First-principles data

When Sb substituting for Hg (site 2 of 3) in Hg3Zn3SeTe5 in Pm, no. 6 (site fraction 1/6) is calculated with r2SCAN meta-GGA, the lattice parameter along the a axis is 6.315 Å, the lattice constant b is 4.416 Å, the unit-cell parameter c is 13.61 Å, the average distance from the dopant site to its 4 nearest neighbors is 2.990 Å and the relative change in mean atomic volume is 2.810 %.
When Fe substituting for Cu in Ti5CuSb2 in C2/c, no. 15 (site fraction 1/4) is calculated with HSE06 hybrid DFT, the substitutional energy is 1.16 eV.
When PtNi3Al4 in I4/mmm, no. 139 is calculated with r2SCAN meta-GGA, the calculated electronic band gap is 0.00 eV.
We ran r2SCANh on neutral Ne in an interstitial position in magnesium metavanadate in C2/m, no. 12 (54-atom supercell) and found that its calculated width of the largest electronic gap close to EF is 3.827 eV and its calculated energy gap between occupied and unoccupied states is 3.827 eV.
We ran r2SCAN meta-GGA on Ta7VCr2Rh2 in Cm, no. 8 and found that its average distance d_avg from V to the 8 nearest atoms is 2.732 Å and its average distance d_avg from Ta to the 8 nearest atoms is 2.764 Å.
We ran CAM-B3LYP on Cs2ThI6 in P-3m1, no. 164 and found that its calculated width of the largest electronic gap close to EF is 6.898 eV and its calculated energy gap between occupied and unoccupied states is 6.898 eV.
When the (10-10) surface of GdPdIn in P-62m (6.6 Å film) is calculated with r2SCAN meta-GGA, the total magnetic moment per atom is 2.59 Bohr magnetons per atom.
When LaY3Au2 in P4/mmm is calculated with r2SCAN meta-GGA, the average volume per atom is 27.4 Å³ per atom.
We ran HSEsol on neutral Mg on the Pt site (site 1 of 3) in Mg4Pt5Al in P4/mmm, no. 123 (40-atom supercell) and found that its DOS near EF (about ±0.4 eV) is 0.202 states/eV per atom.
When Bi substituting for Zr (site 3 of 7) in Zr7TaC4N4 in Pm, no. 6 (site fraction 1/21) is calculated with r2SCAN+SOC, the DOS near EF (about ±0.4 eV) is 0.281 states/eV per atom.
When the (1 0 0) KGaPo2 surface in I4/mcm, no. 140 (film thickness 8.7 Å) is calculated with DFT (PBEsol), the surface energy γ is 0.21 J/m2.
When the (010) surface of Y2PdGe in Amm2 (7.7 Å film) is calculated with HSE06 hybrid DFT (remark: doubtful: it includes the strain energy of another functional's geometry), the surface energy γ is 1.40 J/m2.